DFT results

Crystal & Case & Theory & Remark & Donor ionization energy (+1/0) [eV] & Donor level (+1/0) above E$_{v}$ [eV] \\
\hline
N_O in a-InGaZnO$_{4}$ & at a host O position coordinated by Ga (1.92 Å), Zn (2.00 Å), Ga (2.11 Å) and In (2.25 Å) before substitution & HSE06 (relaxed in HSE06) & a learned potential made the glass; not checked against measurements, and a related check on crystals missed; one site in one model & 0.67 & 1.79 \\